Compound & Symmetry & Functional & Remark & Energy relative to the wurtzite structure [meV/atom] \\
\hline
rock-salt ZnO & No. 225 & LDA & doubtful: it includes the strain energy of another functional's geometry & 108.1 \\